DFT results

| Formula | Space group | Case | Theory | Remark | on-site magnetic moment of Mn in the +1 charge state, integrated over the PAW sphere [μ_B] | on-site magnetic moment of Mn in the 0 charge state, integrated over the PAW sphere [μ_B] | on-site magnetic moment of Mn in the -1 charge state, integrated over the PAW sphere [μ_B] | on-site magnetic moment of Mn in the -2 charge state, integrated over the PAW sphere [μ_B] |
|---|---|---|---|---|---|---|---|---|
| Si2CN4 | Aea2 | Mn interstitial defect | r²SCAN | a lower state may be missing | 4.06 | 3.52 | 3.68 | 3.05 |